DFT results

According to r²SCAN+U, BaCrV2O8 (P-3m1) has a VB1–VB2 splitting in the spin channel of the VBM of 0.13 eV.
According to r²SCAN+U, BaSrCeCrO6 (P1) has a VB1–VB2 splitting in the spin channel of the VBM of 0.00 eV.
At the DFT (r2SCAN) level, Ca3Fe4P4 (I-43m) shows a VB1–VB2 splitting in the spin channel of the VBM of 0.00 eV.
At the r²SCAN+rVV10 level, PuBr3·6H2O (P2/c) shows a VB1–VB2 splitting in the spin channel of the VBM of 0.00 eV and an absolute VBM↑–VBM↓ separation of 2.29 eV.